Calculated properties

[AM05] As2 La2 Mn1 S2 Zn1 (P-4m2, No. 115), under biaxial strain of +1% in the (100) plane: net magnetic moment μ = 0.00 μB per atom
[rMS-RPBEl] Ir1 La1 Pd1 (Imma, No. 74): calculated band-gap energy = 0.00 eV
[r²SCAN+D4] Al2 Mg1 Si1 Zn1 (I4mm, No. 107), uniaxial strain ∥ [110]: +3%, transverse dimensions constant: density of states N(E) averaged over approximately E_F ± 0.2 eV = 0.301 states/eV per atom, E_strain = 5.187 meV per atom, σ (uniaxial, tension positive) = 3.122 GPa
[r2SCAN meta-GGA] Ge2 Mo1 V2 (P4/mbm, No. 127), under biaxial strain of -1% in the (110) plane: (110) out-of-plane strain = 0.845 %